Simulation summary

Formula & Symmetry & Case & Method & Remark & Highest zone-center phonon frequency [cm⁻¹] \\
\hline
hcp cadmium metal & P6$_3$/mmc & pressure: 1.5 GPa & PBEsol & without LO-TO splitting & 125 \\
TaPtNi$_2$ & P4/mmm & - & SevenNet-l3i5 (machine-learned potential) & without LO-TO splitting & 212 \\